Simulation summary

crystal; symmetry; theory; volume [Å3/atom]
GaB2As3; P3m1; r²SCAN; 16.5